Simulation summary

When a neutral Ni atom interacting with a neutral Br atom in vacuum (lowest-lying state found, measured from the free-atom dissociation limit) is calculated with scalar-relativistic CCSD(T) (remark: not checked against measurements), the interaction energy ΔE_int at 0.9 Å is 167.1 eV, the interaction energy ΔE_int at 1 Å is 99.05 eV, the interaction energy ΔE_int at 1.1 Å is 60.50 eV, the interaction energy ΔE_int at 1.2 Å is 36.80 eV, the interaction energy ΔE_int at 1.3 Å is 21.98 eV and the interaction energy ΔE_int at 1.4 Å is 12.50 eV.

We ran r2SCAN+rVV10 on Pca21-phase HfO2 doped with 12.5% Gd and 6.25% Ce (cation-site basis) and containing 3.12% compensating O vacancies (O-site basis) (stress-free, one Hf26Gd4Ce2O62 SQS, monodomain, 1 = long axis, 3 = polarization direction with fluorite as the nonpolar reference) (remark: not checked against measurements; the polar phase is strongly distorted) and found that its C44 is 74 GPa, its C55 is 66 GPa and its C66 is 76 GPa.

When MoCl5 adsorbed on a full inhibitor layer of butanethiol (bound by BuSH → C4H9S* + ½ H2; 5.7 per nm²) on clean (0001) surface of ruthenium (lateral cell area: 1.57 nm²) is calculated with r2SCAN+rVV10 (remark: the adsorbed precursor is ionized, so this holds only at about one per cell), the shortest Cl–H distance between the molecule and an inhibitor (Cl in the molecule, H in the inhibitor) is 2.72 angstrom, the vertical position of the precursor's Mo atom relative to the topmost non-hydrogen atom of the unperturbed layer, positive above is 2.6 angstrom and the adsorbate net charge from Bader analysis is -0.69 e.

We ran harmonic transition-state theory on optB88-vdW//rev-vdW-DF2 on the reaction Ni(cyclo[CCHCHCHCH])(NO)* → Ni(NO)* + cyclo[CCHCHCHCH]* on Ni-terminated δ-Ni2Si(100) (axes b < a < c) (remark: the same calculation in rev-vdW-DF2 missed its lab check on barriers) and found that its log10 of the forward rate constant in s⁻¹ at 200 °C is 6.2, its log10 of the forward rate constant in s⁻¹ at 300 °C is 7.4, its log10 of the forward rate constant in s⁻¹ at 400 °C is 8.2 and its log10 of the reverse rate coefficient in s⁻¹ per surface site at 300 °C, for unit coverages of the reacting species is 8.4.

We ran ωB97M-V/SMD//B3LYP-D4 on Si–O bond cleavage in SiF3-OAs(OH)2 (a cluster model of As-doped oxide) by OH⁻ in aqueous solution (etchant conc. 1 M, 3 added explicit waters, 2nd alternate to the lowest path located, associative type) (remark: this method missed its lab check) and found that its activation free energy at 25 °C (largest rise from the reactants or any earlier minimum) is 66.7 kJ/mol.

We ran HSE06 ΔSCF on r2SCAN+rVV10 geometries on an Al atom (bonded to 3 Cl, and to O of the surface) of intact adsorbed AlCl3 on hydroxylated α-Al2O3(0001), with 15.3 bridging OH per nm² (coverage 0.73 per nm²) (remark: its lab check passed, but had no case like this; its calibration, in a metal, may not carry over) and found that its Al 2p3/2 XPS binding energy referred to the vacuum level of the surface before adsorption and calibrated to a single measured peak is 79.57 eV.

We ran B2GP-PLYP-D3(BJ)//ωB97X-D3(BJ) on gaseous Hf(MeCp)Me(OMe)⁻ (singlet, anion of: methoxo(methyl)(methylcyclopentadienyl)hafnium) (remark: more diffuse functions might bind the anion more) and found that its E(triplet) − E(singlet) is 0.55 eV.

We ran RPBE//r2SCAN+rVV10 on the reaction Hf* + Cl* + Hacac(g) → Hf(acac)* + HCl(g) at a top Hf atom (originally bonded to 4 O and 3 Cl) on chlorinated monoclinic HfO2(-111), with 9.2 Cl per nm² (1.31 nm² cell) (remark: not checked against measurements; includes the strain of a crowded layer; may include a rearrangement of the surface) and found that its reaction energy of the ligand uptake step is -2.61 eV.

We ran r2SCAN+rVV10 on Ir/1H-MoTe2 monolayer with one upper-face Te monovacancy (one Ir atom, no substrate) (at the site where it settles coming from above, 62 atoms per repeat unit of the sheet) and found that its E_HOMO vs. vacuum level on the side with the atom is -4.85 eV and its LUMO energy relative to the vacuum level on the atom's side is -4.32 eV.

We ran HSE06 on r2SCAN geometries on a Zn atom (bonded to 5 O; 3.78 Å from the defect) at an O vacancy holding two H (charge 0; as two H on metals; the missing O was bonded to 4 In; nearest metals In at 2.1 Å, In at 2.3 Å, In at 2.3 Å, In at 2.5 Å and Zn at 3.5 Å) in amorphous InGaZnO4 of low density (5.53 g/cm³) (remark: such values missed their lab check; a learned potential made the glass; the structure isn't a minimum in HSE06; the sign means little, as η is near 1) and found that its ⁶⁷Zn quadrupole coupling C_Q (eQV_zz/h) is -6.3 MHz.

We ran TASK on r2SCAN geometries on the (111) coherent twin boundary in ZnTe in #216 (rotation twin, in-plane biaxial strain of −2%, repeat distance 36 Å along the normal) (remark: not checked against measurements) and found that its calculated bandgap of the fault-free crystal is 2.694 eV.

We ran DFT (PBEsol) on the band of the Ga-F stretch of F bonded to Ga (3 modes per cell) on GaN(0001), with three F for every four top Ga atoms (lateral cell size 1.0 nm²) (remark: the slab has an unscreened polarization field) and found that its average length of the stretching bonds is 1.773 angstrom.